- half-Heusler NiYSb, under biaxial strain of +0.8% in the (001) plane: DFT-PBEsol (remark: doubtful) mean in-plane stress, positive in tension 1.799 GPa